First-principles data

formula; case; theory; remark; total cross section for ionization by electron impact at 8 eV [Å²]; total cross section for ionization by electron impact at 10 eV [Å²]; total cross section for ionization by electron impact at 12 eV [Å²]; total cross section for ionization by electron impact at 15 eV [Å²]; total cross section for ionization by electron impact at 20 eV [Å²]; total cross section for ionization by electron impact at 30 eV [Å²]
gaseous Sb(OH)2; name: dihydroxoantimony; binary-encounter-Bethe (BEB) theory on Hartree-Fock orbitals with an ωB97M-V threshold; not checked against measurements; 0.0135; 0.343; 0.669; 1.41; 2.94; 5.23
gaseous HfBr; name: hafnium monobromide; binary-encounter-Bethe (BEB) theory on Hartree-Fock orbitals with an ωB97M-V threshold; "not checked against measurements; its ionization threshold is unsure; Hartree-Fock's electronic state may differ from DFT's"; 0.283; 1.28; 2.28; 4.23; 6.63; 8.90